Relaxed structures from a DFT study of interstitial Li at the Si core of the basal 30° Shockley partial in SiC (P63mc)

They can include metastable forms and reference structures, such as a clean host or a free molecule. Learned potentials proposed many of the starting structures, and made any amorphous part.

The defect in the perfect supercell (C448LiSi448), relaxed in r2SCAN:
897
Lattice="18.6574 -20.1532 -1.5388 18.6574 20.1532 1.5388 0 0 12.3107" pbc="T T T"
Si 17.761 -17.632 0.01
C 17.767 -15.74 -0.004
Si 15.986 -15.112 -0.001
Si 21.329 -15.1 0.007
C 15.991 -13.226 0
C 21.324 -13.219 0.002
Si 14.212 -12.594 0.001
Si 19.546 -12.589 0.002
Si 24.879 -12.594 0
C 14.215 -10.701 0.001
C 19.547 -10.698 0.002
C 24.877 -10.7 0.001
Si 10.661 -10.077 0.002
Si 15.992 -10.075 0.002
Si 21.324 -10.073 0.002
Si 26.655 -10.076 0.001
C 10.662 -8.189 0
C 15.992 -8.188 0
C 21.323 -8.187 0
C 26.653 -8.189 0
Si 7.109 -7.561 0
Si 12.438 -7.558 0
Si 17.768 -7.556 0
Si 23.1 -7.556 0
Si 28.43 -7.558 0
C 7.109 -5.666 -0.001
C 12.438 -5.663 -0.001
C 17.768 -5.662 -0.001
C 23.099 -5.662 -0.001
C 28.429 -5.664 -0.001
Si 5.333 -5.046 -0.001
Si 10.662 -5.04 -0.001
Si 15.992 -5.038 -0.001
Si 21.322 -5.038 -0.001
Si 26.652 -5.039 -0.001
Si 31.981 -5.042 0
C 5.335 -3.156 0
C 10.663 -3.151 0
C 15.992 -3.15 0
C 21.322 -3.15 0
C 26.652 -3.151 0.001
C 31.982 -3.152 0.001
Si 3.562 -2.535 0.007
Si 8.888 -2.521 0
Si 14.216 -2.519 0
Si 19.546 -2.519 0
Si 24.875 -2.519 0.001
Si 30.203 -2.521 0.002
C 3.571 -0.637 0.016
C 8.888 -0.626 0.002
C 14.217 -0.625 0.001
C 19.546 -0.625 0.001
C 24.876 -0.625 0.002
C 30.205 -0.626 0.003
C 35.521 -0.636 0.01
Si 5.348 -0.003 0.007
Si 10.665 -0.001 0.001
Si 15.993 -0.001 0.001
Si 21.323 -0.001 0.001
Si 26.652 -0.001 0.002
Si 31.978 -0.002 0.004
C 18.659 -18.267 1.54
Si 20.436 -17.631 1.549
C 15.101 -15.74 1.537
C 20.433 -15.737 1.536
Si 18.656 -15.112 1.538
C 13.326 -13.227 1.539
C 18.657 -13.226 1.538
C 23.989 -13.225 1.538
Si 16.879 -12.593 1.54
Si 22.214 -12.589 1.54
C 11.55 -10.701 1.54
C 16.881 -10.7 1.54
C 22.213 -10.698 1.541
Si 13.326 -10.076 1.54
Si 18.657 -10.074 1.54
Si 23.99 -10.074 1.54
C 7.996 -8.19 1.539
C 13.327 -8.189 1.539
C 18.657 -8.187 1.539
C 23.988 -8.187 1.539
C 29.318 -8.189 1.539
Si 9.773 -7.559 1.539
Si 15.103 -7.557 1.539
Si 20.434 -7.555 1.539
Si 25.765 -7.557 1.539
C 9.773 -5.664 1.538
C 15.103 -5.663 1.538
C 20.433 -5.662 1.538
C 25.764 -5.663 1.538
C 31.094 -5.664 1.538
Si 7.997 -5.042 1.538
Si 13.327 -5.039 1.538
Si 18.657 -5.038 1.538
Si 23.987 -5.039 1.538
Si 29.316 -5.04 1.538
C 7.998 -3.152 1.539
C 13.328 -3.151 1.538
C 18.657 -3.15 1.539
C 23.987 -3.15 1.539
C 29.317 -3.151 1.54
Si 6.224 -2.523 1.541
Si 11.552 -2.52 1.539
Si 16.881 -2.519 1.539
Si 22.211 -2.519 1.539
Si 27.54 -2.52 1.54
Si 32.867 -2.523 1.542
C 6.226 -0.627 1.544
C 11.552 -0.625 1.54
C 16.881 -0.625 1.54
C 22.211 -0.625 1.54
C 27.541 -0.625 1.541
C 32.867 -0.627 1.544
Si 2.672 -0.005 1.547
Si 8.004 -0.002 1.541
Si 13.329 -0.001 1.539
Si 18.658 -0.001 1.54
Si 23.987 -0.001 1.54
Si 29.316 -0.001 1.542
C 7.999 1.887 1.538
C 13.328 1.887 1.538
C 18.657 1.887 1.539
C 23.987 1.888 1.54
C 29.315 1.887 1.541
C 34.647 1.886 1.539
Si 4.457 2.522 1.545
Si 9.777 2.519 1.538
Si 15.105 2.518 1.538
Si 20.434 2.518 1.539
Si 25.763 2.518 1.54
Si 31.089 2.519 1.542
C 4.442 4.415 1.537
C 9.773 4.413 1.536
C 15.103 4.413 1.538
C 20.433 4.413 1.538
C 25.763 4.413 1.539
C 31.092 4.414 1.538
Si 7.998 5.038 1.537
Si 13.327 5.037 1.537
Si 18.657 5.036 1.538
Si 23.986 5.036 1.539
Si 29.315 5.038 1.539
C 7.997 6.926 1.538
C 13.327 6.925 1.538
C 18.657 6.925 1.539
C 23.987 6.925 1.539
C 29.317 6.926 1.54
Si 11.551 7.557 1.538
Si 16.88 7.555 1.539
Si 22.211 7.555 1.539
Si 27.54 7.557 1.54
C 11.55 9.451 1.54
C 16.881 9.45 1.54
C 22.212 9.45 1.54
C 27.542 9.451 1.54
Si 13.327 10.074 1.54
Si 18.658 10.073 1.54
Si 23.988 10.073 1.54
C 13.326 11.963 1.539
C 18.657 11.963 1.539
C 23.989 11.963 1.539
Si 15.102 12.591 1.539
Si 20.434 12.591 1.539
C 15.101 14.487 1.538
C 20.433 14.488 1.538
Si 18.655 15.106 1.538
C 18.656 17.002 1.541
Si 16.871 17.618 1.542
C 0.895 -0.637 1.559
Si 34.636 -0.003 1.551
C 2.677 1.887 1.555
Si 18.623 20.099 1.601
Si 17.765 -17.633 3.078
C 17.767 -15.74 3.075
Si 15.988 -15.113 3.076
Si 21.325 -15.11 3.075
C 15.991 -13.226 3.078
C 21.323 -13.224 3.077
Si 14.213 -12.594 3.078
Si 19.546 -12.592 3.078
Si 24.879 -12.593 3.077
C 14.216 -10.701 3.079
C 19.547 -10.7 3.079
C 24.878 -10.7 3.079
Si 10.661 -10.078 3.079
Si 15.992 -10.075 3.079
Si 21.324 -10.073 3.079
Si 26.655 -10.076 3.079
C 10.662 -8.189 3.078
C 15.992 -8.188 3.078
C 21.323 -8.187 3.078
C 26.653 -8.188 3.078
Si 7.108 -7.56 3.078
Si 12.438 -7.558 3.078
Si 17.768 -7.556 3.078
Si 23.1 -7.556 3.078
Si 28.43 -7.558 3.078
C 7.108 -5.665 3.076
C 12.438 -5.663 3.077
C 17.768 -5.662 3.077
C 23.099 -5.662 3.077
C 28.429 -5.664 3.077
Si 5.332 -5.043 3.077
Si 10.662 -5.04 3.077
Si 15.992 -5.038 3.077
Si 21.322 -5.038 3.077
Si 26.652 -5.039 3.077
Si 31.981 -5.042 3.077
C 5.332 -3.153 3.078
C 10.663 -3.151 3.077
C 15.992 -3.15 3.078
C 21.322 -3.15 3.078
C 26.652 -3.151 3.078
C 31.981 -3.152 3.079
Si 3.558 -2.524 3.08
Si 8.888 -2.521 3.078
Si 14.216 -2.519 3.078
Si 19.546 -2.519 3.078
Si 24.875 -2.519 3.078
Si 30.204 -2.521 3.079
C 3.558 -0.627 3.081
C 8.889 -0.626 3.079
C 14.217 -0.625 3.078
C 19.546 -0.625 3.079
C 24.876 -0.625 3.079
C 30.205 -0.626 3.081
C 35.538 -0.627 3.082
Si 5.338 -0.002 3.081
Si 10.666 -0.001 3.079
Si 15.993 -0.001 3.078
Si 21.323 -0.001 3.079
Si 26.651 -0.001 3.08
Si 31.978 -0.001 3.082
C 5.337 1.887 3.08
C 10.664 1.887 3.077
C 15.993 1.887 3.078
C 21.322 1.887 3.078
C 26.651 1.888 3.079
C 31.982 1.887 3.08
Si 7.115 2.519 3.078
Si 12.441 2.518 3.077
Si 17.769 2.518 3.078
Si 23.098 2.518 3.079
Si 28.427 2.519 3.08
Si 33.755 2.52 3.081
C 7.108 4.413 3.075
C 12.438 4.413 3.076
C 17.768 4.413 3.077
C 23.098 4.413 3.077
C 28.428 4.413 3.077
Si 5.335 5.041 3.077
Si 10.662 5.037 3.076
Si 15.992 5.036 3.077
Si 21.322 5.036 3.077
Si 26.651 5.037 3.078
Si 31.98 5.039 3.077
C 10.662 6.926 3.077
C 15.992 6.925 3.077
C 21.322 6.925 3.078
C 26.652 6.925 3.078
Si 8.886 7.558 3.077
Si 14.215 7.556 3.078
Si 19.546 7.555 3.078
Si 24.875 7.556 3.078
Si 30.205 7.558 3.079
C 8.885 9.452 3.079
C 14.216 9.451 3.079
C 19.546 9.45 3.079
C 24.877 9.451 3.079
Si 10.662 10.075 3.079
Si 15.992 10.073 3.079
Si 21.323 10.073 3.079
Si 26.654 10.074 3.079
C 15.992 11.962 3.078
C 21.323 11.963 3.078
Si 12.437 12.593 3.078
Si 17.768 12.591 3.078
Si 23.1 12.591 3.078
C 17.767 14.488 3.077
C 23.1 14.487 3.076
Si 15.988 15.107 3.078
Si 21.323 15.105 3.078
C 15.988 16.997 3.081
C 21.324 16.997 3.08
Si 19.548 17.618 3.086
C 18.66 -18.267 4.618
Si 20.436 -17.63 4.606
C 15.101 -15.74 4.614
C 20.433 -15.737 4.612
Si 18.656 -15.111 4.612
C 13.326 -13.227 4.617
C 18.657 -13.226 4.616
C 23.989 -13.225 4.615
Si 16.879 -12.593 4.616
Si 22.214 -12.589 4.614
C 11.55 -10.701 4.618
C 16.881 -10.7 4.618
C 22.213 -10.698 4.617
Si 13.326 -10.076 4.618
Si 18.657 -10.074 4.617
Si 23.99 -10.074 4.617
C 7.996 -8.19 4.617
C 13.327 -8.189 4.617
C 18.657 -8.187 4.617
C 23.988 -8.187 4.617
C 29.318 -8.189 4.617
Si 9.773 -7.559 4.617
Si 15.103 -7.557 4.617
Si 20.434 -7.555 4.617
Si 25.765 -7.557 4.617
C 9.773 -5.664 4.615
C 15.103 -5.663 4.615
C 20.433 -5.662 4.616
C 25.764 -5.663 4.616
C 31.093 -5.665 4.616
Si 7.997 -5.041 4.615
Si 13.327 -5.039 4.615
Si 18.657 -5.038 4.616
Si 23.987 -5.039 4.616
Si 29.316 -5.04 4.616
C 7.998 -3.152 4.616
C 13.328 -3.151 4.616
C 18.657 -3.15 4.617
C 23.987 -3.15 4.617
C 29.317 -3.151 4.617
Si 6.223 -2.522 4.617
Si 11.552 -2.52 4.616
Si 16.881 -2.519 4.617
Si 22.211 -2.519 4.617
Si 27.54 -2.52 4.617
Si 32.869 -2.522 4.618
C 0.892 -0.628 4.62
C 6.223 -0.627 4.618
C 11.553 -0.625 4.617
C 16.881 -0.625 4.617
C 22.211 -0.625 4.618
C 27.54 -0.625 4.619
C 32.871 -0.626 4.62
Si 2.669 -0.003 4.619
Si 8.002 -0.002 4.617
Si 13.329 -0.001 4.617
Si 18.658 -0.001 4.617
Si 23.987 -0.001 4.618
Si 29.315 -0.001 4.619
Si 34.645 -0.002 4.62
C 2.669 1.887 4.617
C 8.001 1.887 4.616
C 13.328 1.887 4.616
C 18.657 1.887 4.617
C 23.987 1.888 4.618
C 29.317 1.888 4.618
C 34.648 1.887 4.618
Si 4.448 2.52 4.615
Si 9.778 2.519 4.615
Si 15.105 2.518 4.616
Si 20.434 2.518 4.617
Si 25.763 2.518 4.618
Si 31.091 2.519 4.618
C 4.442 4.414 4.613
C 9.774 4.413 4.614
C 15.103 4.413 4.615
C 20.433 4.413 4.616
C 25.763 4.413 4.616
C 31.093 4.413 4.615
Si 7.999 5.039 4.614
Si 13.327 5.037 4.615
Si 18.657 5.036 4.616
Si 23.986 5.036 4.616
Si 29.315 5.038 4.616
C 7.997 6.926 4.616
C 13.327 6.925 4.616
C 18.657 6.925 4.617
C 23.987 6.925 4.617
C 29.318 6.926 4.617
Si 11.551 7.557 4.616
Si 16.88 7.555 4.617
Si 22.211 7.555 4.617
Si 27.54 7.557 4.617
C 16.881 9.45 4.618
C 11.55 9.451 4.617
C 22.212 9.45 4.618
C 27.542 9.451 4.618
Si 13.327 10.074 4.617
Si 18.658 10.072 4.618
Si 23.988 10.073 4.618
C 13.326 11.963 4.617
C 18.657 11.962 4.617
C 23.988 11.963 4.617
Si 15.102 12.591 4.617
Si 20.434 12.591 4.617
C 15.101 14.487 4.616
C 20.433 14.487 4.616
Si 18.655 15.106 4.617
C 18.655 16.997 4.619
Si 16.878 17.628 4.619
Si 18.655 20.15 4.63
Si 17.761 -17.631 6.146
Si 21.329 -15.1 6.142
C 17.766 -15.74 6.152
Si 15.986 -15.112 6.152
C 15.991 -13.226 6.156
C 21.324 -13.219 6.152
Si 14.212 -12.594 6.156
Si 19.546 -12.589 6.153
Si 24.879 -12.594 6.154
C 14.215 -10.701 6.157
C 19.547 -10.698 6.156
C 24.877 -10.7 6.156
Si 10.661 -10.077 6.156
Si 15.992 -10.075 6.156
Si 21.324 -10.073 6.156
Si 26.655 -10.076 6.156
C 10.662 -8.189 6.155
C 15.992 -8.188 6.155
C 21.323 -8.187 6.156
C 26.653 -8.189 6.156
Si 7.108 -7.56 6.155
Si 12.438 -7.558 6.155
Si 17.768 -7.556 6.155
Si 23.1 -7.556 6.155
Si 28.43 -7.558 6.155
C 7.108 -5.665 6.154
C 12.438 -5.663 6.154
C 17.768 -5.662 6.154
C 23.099 -5.662 6.154
C 28.429 -5.664 6.155
Si 5.332 -5.043 6.154
Si 10.662 -5.04 6.154
Si 15.992 -5.038 6.154
Si 21.322 -5.038 6.155
Si 26.652 -5.039 6.155
Si 31.981 -5.042 6.154
C 5.332 -3.153 6.155
C 10.663 -3.151 6.155
C 15.992 -3.15 6.155
C 21.322 -3.15 6.156
C 26.652 -3.151 6.156
C 31.981 -3.152 6.156
Si 3.558 -2.524 6.154
Si 8.888 -2.521 6.155
Si 14.216 -2.519 6.155
Si 19.546 -2.519 6.156
Si 24.875 -2.519 6.156
Si 30.204 -2.521 6.156
C 3.558 -0.627 6.158
C 8.889 -0.626 6.156
C 14.217 -0.625 6.156
C 19.546 -0.625 6.156
C 24.876 -0.625 6.157
C 30.205 -0.626 6.158
C 35.538 -0.627 6.158
Si 5.338 -0.002 6.156
Si 10.666 -0.001 6.156
Si 15.993 -0.001 6.156
Si 21.323 -0.001 6.156
Si 26.651 -0.001 6.157
Si 31.978 -0.001 6.157
C 5.338 1.887 6.152
C 10.664 1.887 6.155
C 15.993 1.887 6.155
C 21.322 1.887 6.156
C 26.651 1.888 6.157
C 31.982 1.887 6.157
Si 7.115 2.519 6.153
Si 12.441 2.518 6.155
Si 17.769 2.518 6.155
Si 23.098 2.518 6.156
Si 28.427 2.519 6.156
Si 33.756 2.52 6.155
C 7.108 4.414 6.152
C 12.438 4.413 6.154
C 17.768 4.413 6.154
C 23.098 4.413 6.155
C 28.428 4.413 6.155
Si 5.335 5.041 6.151
Si 10.663 5.037 6.154
Si 15.992 5.036 6.154
Si 21.322 5.036 6.155
Si 26.651 5.037 6.155
Si 31.98 5.039 6.154
C 10.662 6.926 6.155
C 15.992 6.925 6.155
C 21.322 6.925 6.156
C 26.652 6.925 6.156
Si 8.886 7.558 6.155
Si 14.215 7.556 6.155
Si 19.546 7.555 6.156
Si 24.875 7.556 6.156
Si 30.205 7.558 6.156
C 8.885 9.452 6.156
C 14.215 9.45 6.157
C 19.546 9.45 6.157
C 24.877 9.451 6.157
Si 10.662 10.075 6.156
Si 15.992 10.073 6.156
Si 21.323 10.073 6.157
Si 26.654 10.075 6.157
C 15.991 11.962 6.156
C 21.323 11.962 6.156
Si 12.437 12.593 6.156
Si 17.768 12.59 6.155
Si 23.1 12.592 6.155
C 17.766 14.486 6.154
C 23.099 14.488 6.154
Si 15.989 15.109 6.155
Si 21.323 15.109 6.154
C 15.99 17 6.156
C 21.323 17 6.156
Si 19.547 17.628 6.156
Si 20.469 -17.584 7.635
C 18.655 -18.265 7.692
C 15.099 -15.738 7.692
C 20.435 -15.719 7.685
Si 18.652 -15.102 7.685
C 13.325 -13.226 7.695
C 18.656 -13.222 7.693
C 23.988 -13.226 7.693
Si 16.877 -12.59 7.693
Si 22.214 -12.59 7.693
C 11.55 -10.701 7.695
C 16.881 -10.699 7.696
C 22.212 -10.698 7.695
Si 13.326 -10.075 7.695
Si 18.658 -10.073 7.695
Si 23.99 -10.075 7.695
C 7.997 -8.19 7.694
C 13.327 -8.188 7.694
C 18.657 -8.187 7.694
C 23.988 -8.188 7.694
C 29.318 -8.189 7.695
Si 9.773 -7.559 7.694
Si 15.103 -7.556 7.694
Si 20.434 -7.556 7.694
Si 25.765 -7.557 7.694
C 9.773 -5.664 7.693
C 15.103 -5.663 7.693
C 20.433 -5.662 7.693
C 25.764 -5.663 7.693
C 31.094 -5.664 7.693
Si 7.997 -5.042 7.693
Si 13.327 -5.039 7.693
Si 18.657 -5.038 7.693
Si 23.987 -5.039 7.694
Si 29.316 -5.04 7.694
C 7.998 -3.152 7.693
C 13.328 -3.151 7.694
C 18.657 -3.15 7.694
C 23.987 -3.15 7.695
C 29.317 -3.151 7.695
Si 6.224 -2.523 7.693
Si 11.552 -2.52 7.694
Si 16.881 -2.519 7.694
Si 22.211 -2.519 7.695
Si 27.54 -2.52 7.695
Si 32.867 -2.523 7.694
C 0.895 -0.637 7.681
C 6.226 -0.627 7.693
C 11.552 -0.625 7.695
C 16.881 -0.625 7.695
C 22.211 -0.625 7.696
C 27.541 -0.625 7.696
C 32.867 -0.627 7.696
Si 2.672 -0.004 7.691
Si 8.004 -0.001 7.694
Si 13.329 -0.001 7.695
Si 18.658 -0.001 7.695
Si 23.987 -0.001 7.696
Si 29.316 -0.001 7.696
Si 34.636 -0.003 7.689
C 2.678 1.887 7.678
C 7.999 1.887 7.693
C 13.328 1.887 7.694
C 18.657 1.887 7.694
C 23.987 1.888 7.695
C 29.315 1.887 7.695
C 34.647 1.886 7.697
Si 4.457 2.522 7.686
Si 9.777 2.519 7.693
Si 15.105 2.518 7.694
Si 20.434 2.518 7.695
Si 25.763 2.518 7.695
Si 31.089 2.519 7.694
C 4.442 4.416 7.689
C 9.773 4.413 7.692
C 15.103 4.413 7.693
C 20.433 4.413 7.694
C 25.763 4.413 7.694
C 31.092 4.414 7.692
Si 7.998 5.038 7.691
Si 13.327 5.037 7.693
Si 18.657 5.036 7.694
Si 23.986 5.036 7.694
Si 29.315 5.038 7.693
C 7.997 6.926 7.693
C 13.327 6.925 7.694
C 18.657 6.925 7.694
C 23.987 6.925 7.695
C 29.317 6.926 7.695
Si 11.551 7.557 7.694
Si 16.88 7.555 7.694
Si 22.211 7.555 7.695
Si 27.54 7.557 7.695
C 11.55 9.451 7.695
C 16.881 9.45 7.695
C 22.212 9.45 7.696
C 27.542 9.451 7.696
Si 13.327 10.074 7.695
Si 18.658 10.072 7.695
Si 23.988 10.073 7.695
C 13.326 11.963 7.695
C 18.657 11.962 7.695
C 23.988 11.963 7.694
Si 15.102 12.591 7.694
Si 20.434 12.591 7.694
C 15.101 14.487 7.692
C 20.433 14.487 7.692
Si 18.655 15.106 7.692
C 18.655 16.997 7.693
Si 16.878 17.628 7.694
Si 18.655 20.15 7.686
Li 19.546 -18.895 9.234
Si 17.698 -17.584 9.233
C 17.759 -15.719 9.23
Si 15.976 -15.1 9.231
Si 21.329 -15.102 9.23
C 15.988 -13.219 9.233
C 21.323 -13.222 9.232
Si 14.21 -12.59 9.234
Si 19.546 -12.589 9.233
Si 24.879 -12.594 9.232
C 14.214 -10.699 9.234
C 19.547 -10.699 9.234
C 24.877 -10.7 9.234
Si 10.661 -10.077 9.234
Si 15.991 -10.074 9.234
Si 21.324 -10.073 9.234
Si 26.655 -10.076 9.234
C 10.662 -8.189 9.233
C 15.992 -8.187 9.233
C 21.323 -8.187 9.233
C 26.653 -8.189 9.233
Si 7.109 -7.561 9.233
Si 12.438 -7.558 9.233
Si 17.768 -7.556 9.233
Si 23.1 -7.556 9.233
Si 28.43 -7.558 9.233
C 7.109 -5.666 9.232
C 12.438 -5.663 9.232
C 17.768 -5.662 9.232
C 23.099 -5.662 9.232
C 28.429 -5.664 9.232
Si 5.333 -5.046 9.231
Si 10.662 -5.04 9.232
Si 15.992 -5.038 9.232
Si 21.322 -5.038 9.232
Si 26.652 -5.039 9.232
Si 31.981 -5.042 9.232
C 5.335 -3.155 9.232
C 10.663 -3.151 9.233
C 15.992 -3.15 9.233
C 21.322 -3.15 9.233
C 26.652 -3.151 9.234
C 31.982 -3.152 9.234
Si 3.562 -2.535 9.228
Si 8.888 -2.521 9.233
Si 14.216 -2.519 9.233
Si 19.546 -2.519 9.233
Si 24.875 -2.519 9.234
Si 30.203 -2.521 9.234
C 3.57 -0.637 9.224
C 8.888 -0.626 9.234
C 14.217 -0.625 9.234
C 19.546 -0.625 9.234
C 24.876 -0.625 9.235
C 30.205 -0.626 9.236
C 35.521 -0.636 9.231
Si 5.348 -0.003 9.23
Si 10.665 -0.001 9.234
Si 15.993 -0.001 9.234
Si 21.323 -0.001 9.234
Si 26.652 -0.001 9.235
Si 31.978 -0.002 9.235
C 5.333 1.886 9.231
C 10.663 1.887 9.232
C 15.993 1.887 9.233
C 21.322 1.888 9.234
C 26.651 1.887 9.235
C 31.977 1.887 9.234
Si 7.114 2.519 9.231
Si 12.441 2.518 9.232
Si 17.769 2.518 9.233
Si 23.099 2.518 9.234
Si 28.427 2.519 9.234
Si 33.745 2.522 9.228
C 7.107 4.413 9.23
C 12.438 4.413 9.231
C 17.768 4.413 9.232
C 23.098 4.413 9.233
C 28.428 4.413 9.232
Si 5.334 5.041 9.229
Si 10.662 5.037 9.231
Si 15.992 5.036 9.232
Si 21.322 5.036 9.233
Si 26.651 5.037 9.233
Si 31.977 5.04 9.231
C 10.662 6.926 9.232
C 15.992 6.925 9.233
C 21.322 6.925 9.233
C 26.652 6.926 9.233
Si 8.886 7.558 9.232
Si 14.215 7.556 9.233
Si 19.546 7.555 9.233
Si 24.875 7.556 9.234
Si 30.204 7.558 9.233
C 8.885 9.452 9.234
C 14.216 9.451 9.234
C 19.546 9.45 9.234
C 24.877 9.451 9.234
Si 10.662 10.075 9.234
Si 15.992 10.073 9.234
Si 21.323 10.073 9.234
Si 26.654 10.074 9.234
C 15.992 11.962 9.233
C 21.323 11.963 9.233
Si 12.437 12.593 9.233
Si 17.768 12.591 9.233
Si 23.1 12.591 9.233
C 17.767 14.488 9.232
C 23.1 14.487 9.231
Si 15.988 15.107 9.231
Si 21.323 15.105 9.23
C 15.988 16.998 9.232
C 21.324 16.997 9.231
Si 19.548 17.618 9.226
Si 18.623 20.099 10.716
C 18.655 -18.265 10.776
Si 20.469 -17.584 10.831
C 15.099 -15.738 10.77
C 20.436 -15.719 10.774
Si 18.652 -15.102 10.775
C 13.325 -13.226 10.773
C 18.656 -13.222 10.772
C 23.988 -13.226 10.771
Si 16.877 -12.59 10.773
Si 22.214 -12.59 10.772
C 11.55 -10.701 10.773
C 16.881 -10.699 10.773
C 22.212 -10.698 10.773
Si 13.326 -10.076 10.774
Si 18.658 -10.073 10.773
Si 23.99 -10.075 10.773
C 7.997 -8.19 10.772
C 13.327 -8.188 10.772
C 18.657 -8.187 10.772
C 23.988 -8.188 10.772
C 29.318 -8.189 10.772
Si 9.773 -7.559 10.772
Si 15.103 -7.556 10.772
Si 20.434 -7.556 10.772
Si 25.765 -7.557 10.772
C 9.773 -5.664 10.771
C 15.103 -5.663 10.771
C 20.433 -5.662 10.771
C 25.764 -5.663 10.771
C 31.094 -5.664 10.771
Si 7.998 -5.042 10.771
Si 13.327 -5.039 10.771
Si 18.657 -5.038 10.771
Si 23.987 -5.039 10.771
Si 29.316 -5.04 10.771
C 7.998 -3.152 10.771
C 13.328 -3.151 10.771
C 18.657 -3.15 10.772
C 23.987 -3.15 10.772
C 29.317 -3.151 10.773
Si 6.224 -2.524 10.772
Si 11.552 -2.52 10.772
Si 16.881 -2.519 10.772
Si 22.211 -2.519 10.772
Si 27.54 -2.52 10.773
Si 32.867 -2.523 10.773
C 0.89 -0.631 10.776
C 6.224 -0.627 10.774
C 11.552 -0.625 10.773
C 16.881 -0.625 10.773
C 22.211 -0.625 10.773
C 27.541 -0.625 10.774
C 32.87 -0.626 10.775
Si 2.737 -0.054 10.775
Si 8.003 -0.002 10.773
Si 13.329 -0.001 10.772
Si 18.658 -0.001 10.773
Si 23.987 -0.001 10.773
Si 29.316 -0.001 10.774
Si 34.64 -0.004 10.775
C 2.67 1.888 10.772
C 7.998 1.887 10.771
C 13.328 1.887 10.771
C 18.658 1.887 10.772
C 23.987 1.888 10.773
C 29.315 1.887 10.774
C 34.627 1.888 10.774
Si 4.456 2.521 10.771
Si 9.777 2.519 10.771
Si 15.105 2.518 10.771
Si 20.434 2.518 10.772
Si 25.763 2.518 10.773
Si 31.088 2.519 10.773
C 4.441 4.413 10.768
C 9.773 4.413 10.77
C 15.103 4.413 10.771
C 20.433 4.413 10.771
C 25.763 4.413 10.771
C 31.092 4.414 10.771
Si 7.998 5.039 10.769
Si 13.327 5.037 10.77
Si 18.657 5.036 10.771
Si 23.986 5.036 10.772
Si 29.314 5.038 10.771
C 7.996 6.926 10.771
C 13.327 6.925 10.771
C 18.657 6.925 10.772
C 23.987 6.925 10.772
C 29.317 6.926 10.773
Si 11.551 7.557 10.771
Si 16.88 7.555 10.772
Si 22.211 7.555 10.772
Si 27.54 7.557 10.773
C 11.55 9.451 10.773
C 16.881 9.45 10.773
C 22.212 9.45 10.773
C 27.542 9.451 10.773
Si 13.327 10.074 10.773
Si 18.658 10.073 10.773
Si 23.988 10.073 10.773
C 13.326 11.963 10.772
C 18.657 11.963 10.772
C 23.989 11.963 10.772
Si 15.102 12.591 10.772
Si 20.434 12.591 10.772
C 15.101 14.487 10.77
C 20.433 14.488 10.77
Si 18.656 15.106 10.77
C 18.656 17.002 10.771
Si 16.871 17.618 10.771
C 5.332 1.886 12.311
C 10.663 1.887 12.31
C 15.993 1.887 12.31
C 21.322 1.888 12.311
C 26.651 1.888 12.312
C 31.977 1.887 12.314
Si 7.114 2.519 12.31
Si 12.441 2.518 12.31
Si 17.769 2.518 12.311
Si 23.099 2.518 12.311
Si 28.427 2.519 12.312
Si 33.744 2.522 12.318
C 7.107 4.413 12.308
C 12.438 4.413 12.309
C 17.768 4.413 12.31
C 23.098 4.413 12.31
C 28.428 4.413 12.31
Si 5.334 5.041 12.309
Si 10.662 5.037 12.309
Si 15.992 5.036 12.31
Si 21.322 5.036 12.31
Si 26.651 5.037 12.311
Si 31.977 5.04 12.31
C 10.662 6.926 12.31
C 15.992 6.925 12.31
C 21.322 6.925 12.311
C 26.652 6.926 12.311
Si 8.886 7.558 12.31
Si 14.216 7.556 12.31
Si 19.546 7.555 12.311
Si 24.875 7.556 12.311
Si 30.204 7.558 12.312
C 8.885 9.452 12.312
C 14.216 9.451 12.312
C 19.546 9.45 12.312
C 24.877 9.451 12.312
Si 10.662 10.075 12.312
Si 15.992 10.073 12.312
Si 21.323 10.073 12.312
Si 26.654 10.074 12.312
C 15.992 11.963 12.311
C 21.323 11.963 12.311
Si 12.437 12.593 12.311
Si 17.768 12.591 12.311
Si 23.1 12.591 12.311
C 17.767 14.488 12.309
C 23.1 14.488 12.309
Si 15.988 15.106 12.31
Si 21.323 15.107 12.309
C 15.988 16.997 12.312
C 21.325 17.002 12.311
Si 19.546 17.618 12.312
